Calculated properties

| formula | space group | system | theory | density of states N(E) averaged over approximately EF ± 0.4 eV [states/eV per atom] |
|---|---|---|---|---|
| Y4Rh3Au | P4/mmm | Lu substituting for Y (13-fold site), 1 in 16 | DFT (r2SCAN) | 0.524 |